magnesite (MgCO3) (No. 167) by r²SCAN+rVV10 → E_f -2.26 eV atom⁻¹ [measured: formation enthalpy = -1095.8 kJ/mol, or -2.2714 eV/atom (298 K)]
WC-type MoC, compare: mixture by PBE against the same mixture → formation energy from competing phases (GGA-PBE) -19 meV atom⁻¹
UMnO4 (No. 74) by r²SCAN+U → maximum on-site magnetic moment 4.12 μB, μ_0M_s 0.74 T, lowest energy among non-FM spin configurations, referenced to FM 6 meV per magnetic atom
Ni3Mn2La (No. 38) by r2SCAN → net magnetization 1.37 Bohr magnetons per atom